Computed values

r²SCAN+SOC predicts that a Sb substitutional on P (SbP) in tantalum rhodium phosphide TaRhP (space group Pnma) (1 out of 8) has a density of electronic states g(E) within roughly 0.4 eV on either side of the Fermi level of 0.497 states/eV per atom.

rMS-RPBEl predicts that Rh₅SiGe₂ (space group Pmc2₁) has a density of electronic states g(E) within roughly 0.4 eV on either side of the Fermi level of 0.495 states/eV per atom.

HISS gives neutral interstitial O (Oᵢ) in palladium copper boride Pd₅Cu₅B₂ (space group F4̄3m) (24 atoms per supercell) a density of electronic states g(E) within roughly 0.4 eV on either side of the Fermi level of 0.220 states/eV per atom.

LDA gives a Pb substitutional on Ag (PbAg) in intermetallic TiMo₅IrAg (space group Pmm2) (1 out of 4) a density of electronic states g(E) within roughly 0.4 eV on either side of the Fermi level of 1.005 states/eV per atom.